Y3Al5O12 garnet, Ti dopant on an Y site
functional: HSE06
remark: this method missed its lab check
maximum stable charge state, q_max: 1 e
lowest stable net charge: -1 e

hafnium zirconium oxide HfZrO4 (#2), Ti dopant on a Zr site, chemically ordered alloy
functional: r²SCAN with HSE06 band edges
remark: a further charge may be stable; this method missed its lab check
maximum stable charge state, q_max: 0.00 e
lowest stable net charge: -2 e

alpha-Si3N4, Be dopant on a Si site, 6c Wyckoff site, 4 N neighbors, mean distance 1.73 Å
functional: HSE06
remark: a further charge may be stable
maximum stable charge state, q_max: 0.00 e
lowest stable net charge: -2 e

rutile MgF2, Ta dopant on a Mg site
functional: HSE06
maximum stable charge state, q_max: 3 e
lowest stable net charge: 0.00 e

macedonite (PbTiO3), S dopant on an O site, lattice site of multiplicity 1 and Wyckoff letter b, bonded to 1 Ti, bond lengths averaging 1.76 Å
functional: DD-RSH-CAM
remark: a further charge may be stable
maximum stable charge state, q_max: 6 e
lowest stable net charge: 0.00 e

monoclinic HfO2, Ag dopant on a Hf site
functional: r²SCAN with HSE06 band edges
maximum stable charge state, q_max: 1 e
lowest stable net charge: -3 e

indium phosphide InP, Be dopant on an In site
functional: DD-RSH-CAM
remark: this method missed its lab check
maximum stable charge state, q_max: 0.00 e
lowest stable net charge: -1 e

3R-MoS2 (#160), Re dopant on a Mo site
functional: HSE06
maximum stable charge state, q_max: 1 e
lowest stable net charge: 0.00 e

magnesium oxide MgO, Cl in an interstitial position
functional: DD-RSH-CAM
remark: a lower state may be missing; the guest may have taken a host atom's site; a further charge may be stable; this method missed its lab check
maximum stable charge state, q_max: 1 e

aluminum antimonide AlSb, S dopant on a Sb site
functional: DD-RSH-CAM
remark: this method missed its lab check
maximum stable charge state, q_max: 1 e

rutile GeO2, S dopant on an O site
functional: HSE06
maximum stable charge state, q_max: 2 e
lowest stable net charge: 0.00 e

α-Al2O3, Sb dopant on an Al site
functional: DD-RSH-CAM
maximum stable charge state, q_max: 2 e
lowest stable net charge: -4 e

ordered inverse spinel Zn2SnO4 (#91), Cl dopant on an O site, Wyckoff site 8d, coordinated by 3 Zn and 1 Sn at an average distance of 2.04 Å
functional: HSE06
remark: a further charge may be stable; this method missed its lab check
maximum stable charge state, q_max: 1 e
lowest stable net charge: 0.00 e

Ni adsorbed on free-standing monolayer 1T-PtSe2
functional: HSE06
highest thermodynamically stable charge state: 1 e
lower end of the range of stable charges: -1 e

zinc telluride ZnTe, F in an interstitial position
functional: r²SCAN+rVV10 with HSE06 band edges
remark: a lower state may be missing
maximum stable charge state, q_max: 1 e
lowest stable net charge: -1 e

gallium antimonide GaSb, Cr in an interstitial position
functional: r²SCAN+rVV10 with HSE06 band edges
remark: a lower state may be missing; a further charge may be stable
maximum stable charge state, q_max: 1 e
lowest stable net charge: 0.00 e